r²SCAN gives shandite-type Pd₃Tl₂S₂ a density of 9.30 g/cm^3, a signed distance to the hull of all other phases (positive above) of -20 meV per atom, an E_coh per atom of 3.62 eV atom⁻¹ and a DOS at EF of 0.49 per eV per atom.
r²SCAN gives KBi(SO₄)₂ [P3̄] (remark: without LO-TO splitting) a highest Γ-point phonon frequency of 1278 cm-1.
HSE06 gives TaI₂F₇ [C2/c] a calculated band gap Eg of 2.2 eV.
r²SCAN, from the Fermi surface gives LuNiIrB [P1] a mean free-carrier plasma frequency ωpl of 2.17 eV.
r²SCAN gives RuIrInSn₃ [Pmm2] a magnetization M of 0.0 μB per atom.
r²SCAN+rVV10 gives Lu₂IrH₂ [I4/mmm] a free-carrier plasma frequency along the direction where it is highest of 4.47 eV and a range of the plasma energy ħω_p over all directions (highest minus lowest) of 0.78 eV.
r²SCAN gives Ra2LaSbO6 [Fm-3m] a shear elastic modulus of 63 GPa and a modulus of elasticity in tension of 163 GPa.
HSE06 predicts that BaSbS₂F [P2₁] has a calculated band gap Eg of 2.5 eV.
r²SCAN+rVV10 gives Pb₄Te₃S [Pm3̄m] a formation energy from the elements of -0.5 eV atom⁻¹.
r²SCAN+rVV10 predicts that Pb2Ru(CN)6 [P-3] has a formation energy from the elements of 0.1 eV atom⁻¹.
derived from a calculation of effective masses (r²SCAN on HSE06+D3's structure, without spin-orbit coupling) gives CuTe₂Br [P2₁/c] an average in-plane hole effective mass (r2SCAN) of 1.47 m0.
r²SCAN+rVV10 predicts that NiAlSi₂ [P3m1] has a magnetization M of 0.0 μB per atom.